| compound | symmetry | theory | calculated band gap E_g [eV] | experiment |
|---|---|---|---|---|
| ScGaO₃ | R3m | HSE06 | 4.82 | - |
| PtPS | Pbcn | rev-vdW-DF2 | 1.43 | - |
| BiRu₂O₇ | I2₁2₁2₁ | r²SCAN | 0.00 | - |
| KBiTi₂O₆ | I4mm | r²SCAN | 2.91 | K0.5Bi0.5TiO3 (alloy, P4mm): optical gap = 3.01 eV (ceramic, direct, UV-visible) |
| LiLu₂AgMg₈S₁₂ | C2 | r²SCAN | 3.01 | - |
| BeZrN₂ | P3m1 | DD-RSH-CAM with spin-orbit coupling | 3.13 | - |
| Li₂Pt | P6/mmm | r²SCAN | 0.00 | - |
| Pt₅AgP | P4/mmm | HSE06 | 0.00 | - |